| crystal | space group | theory | magnetization M [μB per atom] |
|---|---|---|---|
| Al2Li3 | R-3m | DFT-PBE | 0.0 |